Simulation summary

Ni2AuGe (Fm-3m, no. 225) by PBEsol -> crystal density 12.30 g/cc, mean nearest-neighbour distance 2.570 Å, lattice parameter a 5.935 Å, average Ge-site bond length (8 nearest neighbors) 2.570 Å
Sr2PtO2S2 (I4/mmm, no. 139) by PBEsol -> crystal density 6.302 g/cc, mean nearest-neighbour distance 2.340 Å, lattice parameter a 4.143 Å, cell length c 14.32 Å, average Pt-site bond length (4 nearest neighbors) 2.071 Å
ZrTiWC (P-6m2, no. 187) by PBEsol -> crystal density 9.549 g/cc, mean nearest-neighbour distance 2.346 Å, lattice parameter a 3.020 Å, cell length c 14.75 Å, average W-site bond length (12 nearest neighbors) 2.994 Å
In3AlGaP5 (Cm) by PBEsol -> crystal density 4.267 g/cc, mean nearest-neighbour distance 2.417 Å, lattice parameter a 20.94 Å, b-axis lattice constant 4.030 Å, cell length c 5.713 Å, conventional unit cell angle β 105.8 degrees
LaLuS3 (C2/m, no. 12) by r2SCAN -> crystal density 5.506 g/cc, mean nearest-neighbour distance 2.707 Å, lattice parameter a 16.09 Å, b-axis lattice constant 4.525 Å, cell length c 7.613 Å, conventional unit cell angle β 116.9 degrees
Na8InAg3Pb4 (P-6m2, no. 187) by PBE -> crystal density 5.137 g/cc, mean nearest-neighbour distance 3.141 Å, lattice parameter a 5.079 Å, cell length c 21.00 Å, avg. 1NN shell distance (Ag site) 3.196 Å
Na3Cd (Fm-3m, no. 225) by PBEsol -> crystal density 2.651 g/cc, mean nearest-neighbour distance 3.329 Å, lattice parameter a 7.688 Å, average Cd-site bond length (8 nearest neighbors) 3.329 Å
rutile niobium dioxide by PBEsol -> crystal density 5.941 g/cc, mean nearest-neighbour distance 2.009 Å, lattice parameter a 4.922 Å, cell length c 2.882 Å, average Nb-site bond length (6 nearest neighbors) 2.043 Å [experimental value: density 5.9 g/cm³ (rutile type), a = 4.84 Å (rutile)]
trirutile zinc tantalate by PBE -> crystal density 8.155 g/cc, mean nearest-neighbour distance 2.010 Å, lattice parameter a 4.799 Å, cell length c 9.252 Å, average Zn-site bond length (6 nearest neighbors) 2.142 Å
Ga4Al2P3Bi3 (P-4m2) by PBE -> crystal density 5.494 g/cc, mean nearest-neighbour distance 2.526 Å, lattice parameter a 4.201 Å, cell length c 18.03 Å, average Bi-site bond length (4 nearest neighbors) 2.708 Å
HfSi6C7 (R3m, no. 160) by PBE -> crystal density 4.547 g/cc, mean nearest-neighbour distance 1.917 Å, lattice parameter a 3.149 Å, cell length c 54.98 Å, average Hf-site bond length (4 nearest neighbors) 2.112 Å
indium antimonide (P4/nmm, no. 129) by PBE+D3(BJ) -> crystal density 7.122 g/cc, mean nearest-neighbour distance 3.024 Å, lattice parameter a 4.839 Å, cell length c 4.711 Å, average Sb-site bond length (4 nearest neighbors) 3.024 Å [experimental value: InSb (cubic, F-43m): density 5.78 g/cm³]
MgCdNi4O8 (F-43m) by LDA -> crystal density 5.944 g/cc, mean nearest-neighbour distance 1.937 Å, lattice parameter a 8.234 Å, average Mg-site bond length (4 nearest neighbors) 1.983 Å
ZrZnSi (P-62m) by r2SCAN -> crystal density 6.194 g/cc, mean nearest-neighbour distance 2.575 Å, lattice parameter a 6.753 Å, cell length c 3.761 Å, average Zn-site bond length (12 nearest neighbors) 2.859 Å
Zn2As2O7 (C2/m) by PBEsol -> crystal density 5.007 g/cc, mean nearest-neighbour distance 1.754 Å, lattice parameter a 6.567 Å, b-axis lattice constant 8.497 Å, cell length c 4.800 Å, conventional unit cell angle β 103.6 degrees
ordered Ta0.5Nb0.5SeTe (P3m1, no. 156) by r2SCAN+D3(BJ) -> crystal density 7.688 g/cc, mean nearest-neighbour distance 2.661 Å, lattice parameter a 3.571 Å, cell length c 13.44 Å, average Nb-site bond length (6 nearest neighbors) 2.697 Å
Nb2AlN3 (P-6m2, no. 187) by PBEsol -> crystal density 7.121 g/cc, mean nearest-neighbour distance 2.135 Å, lattice parameter a 2.925 Å, cell length c 16.04 Å, average Al-site bond length (6 nearest neighbors) 2.089 Å
AuInSe2 (P3m1, no. 156) by PBE+D3(BJ) -> crystal density 6.970 g/cc, mean nearest-neighbour distance 2.590 Å, lattice parameter a 4.322 Å, cell length c 6.917 Å, average In-site bond length (7 nearest neighbors) 3.184 Å
MgYAuSn (F-43m) by PBE -> crystal density 7.762 g/cc, mean nearest-neighbour distance 3.100 Å, lattice parameter a 7.160 Å, average Sn-site bond length (8 nearest neighbors) 3.100 Å
CaZnO2 (P-6m2, no. 187) by r2SCAN -> crystal density 4.077 g/cc, mean nearest-neighbour distance 2.175 Å, lattice parameter a 3.767 Å, cell length c 4.555 Å, average Ca-site bond length (5 nearest neighbors) 2.216 Å
PbSi2 (C2/m, no. 12) by PBE -> crystal density 5.494 g/cc, mean nearest-neighbour distance 2.468 Å, lattice parameter a 13.88 Å, b-axis lattice constant 4.193 Å, cell length c 6.044 Å, conventional unit cell angle β 115.1 degrees
L21 MnPd2Al by PBEsol -> crystal density 8.659 g/cc, mean nearest-neighbour distance 2.638 Å, lattice parameter a 6.092 Å, average Pd-site bond length (8 nearest neighbors) 2.638 Å
Cu2Hg2N (P4/mmm, no. 123) by PBE -> crystal density 10.12 g/cc, mean nearest-neighbour distance 2.258 Å, lattice parameter a 3.875 Å, cell length c 5.924 Å, avg. 1NN shell distance (Hg site) 2.784 Å
ordered Sr0.5Ca0.5WSe3 (P4/mmm, no. 123) by PBEsol -> crystal density 6.668 g/cc, mean nearest-neighbour distance 2.646 Å, lattice parameter a 4.914 Å, cell length c 9.995 Å, average Se-site bond length (2 nearest neighbors) 2.485 Å